Simulation summary

r2SCAN run on 4H-SiC, B–F defect pair (B_{C}–F_{i}), 4H polytype, 0 charge state, C site with 4 Si neighbors at 1.89 Å (remark: such values missed their lab check; the frozen core may make Si's shifts 10 to 20% too large) finished: Si 2p EB(defective) − EB(pristine) in the initial-state picture for an atom 2.0 Å from the defect centre = -0.76 eV, initial-state contribution to the Si 2p XPS binding-energy shift from the pristine crystal, averaged over 2 atoms 2.2 Å from the defect centre = -0.88 eV, Si 2p EB(defective) − EB(pristine) in the initial-state picture for an atom 2.3 Å from the defect centre = 0.89 eV, initial-state contribution to the Si 2p XPS binding-energy shift from the pristine crystal, averaged over 2 atoms 3.3 Å from the defect centre = 0.11 eV, Si 2p EB(defective) − EB(pristine) in the initial-state picture for an atom 3.5 Å from the defect centre = 0.03 eV, Si 2p EB(defective) − EB(pristine) in the initial-state picture for an atom 4.7 Å from the defect centre = 0.22 eV